DFT results

hybrid DFT (HSE06) run on Cu₃CS₄ [I4̄2m, #121], uniaxially strained by +1% along [001], zero transverse strain finished: strain energy per atom = 0.661 meV per atom, uniaxial stress (tension positive) = 1.232 GPa
DFT-PBEsol run on vacancy-ordered double perovskite Rb₂SeBr₆, -2.4% [111] uniaxial strain finished: strain energy per atom = 1.435 meV per atom, uniaxial stress (tension positive) = -0.589 GPa
SevenNet-l3i5 (machine-learned potential) run on Zn₃Cd₂S₃Se₂ [R3m, #160], +2.4% [0001] uniaxial strain finished: strain energy per atom = 3.403 meV per atom, uniaxial stress (tension positive) = 1.937 GPa
MACE-MPA-0 (machine-learned potential) run on MnRu4Pb3 [I4/mmm], +1.6% biaxial strain in the (001) plane, other dimensions held finished: strain energy per atom = 9.201 meV per atom, average in-plane stress (tensile positive) = 5.086 GPa
LAK run on Fe-Al-Sn compound FeAlSn [I4mm, #107], biaxial ε∥ = +2.25%, (001) plane (remark: doubtful: the cells may be in different spin or electronic states, so their differences needn't come from the stated change) finished: strain energy per atom = -5.459 meV per atom
PET-MAD-S 1.6 (machine-learned potential) run on HfTi3Si2Ge2 [Pm], +1.5% uniaxial strain along [001], other dimensions held finished: strain energy per atom = 2.299 meV per atom, uniaxial stress (tension positive) = 3.047 GPa
optPBE-vdW run on HfSn2TiS8 [C2/m], +3.6% biaxial strain in the (001) plane finished: strain energy per atom = 15.19 meV per atom, average in-plane stress (tensile positive) = 2.842 GPa
PET-OMat-S (machine-learned potential) run on C4H7BrINTe2 [Cc], +1% uniaxial strain along [001] finished: strain energy per atom = 0.075 meV per atom, uniaxial stress (tension positive) = 0.103 GPa
DFT (r2SCAN) run on 4H-germanium [P6₃/mmc, #194], +1.5% [0001]/[112̄0] shear strain finished: strain energy per atom = 0.768 meV per atom, stress in shear = 0.703 GPa
BEEF-vdW run on C [R-3m], +3.6% shear strain between [1-100] and [11-20] (remark: doubtful: the cell may not be fully relaxed) finished: strain energy per atom = 15.42 meV per atom, stress in shear = 13.85 GPa
optPBE-vdW run on chalcopyrite cadmium tin arsenide, -1% [100] uniaxial strain finished: strain energy per atom = 0.373 meV per atom, uniaxial stress (tension positive) = -0.362 GPa
PET-MAD-S 1.6 (machine-learned potential) run on Ta-Nb compound Ta₅Nb₄ [I4/mmm, #139], -3% [001] uniaxial strain finished: strain energy per atom = 3.401 meV per atom, uniaxial stress (tension positive) = -2.027 GPa